Computed values

PBEsol run on Zr2PdBi3 (P-4m2) finished: volume = 23 Å³ per atom
PBEsol run on CrIr3 (Pm-3m), Nb replacing Ir (Nb_Ir), 4.17% Nb finished: lattice constant a = 3.786 Å, mean distance from the doped site to its 12 nearest neighbours = 2.704 Å, change in volume per atom = 0.795 %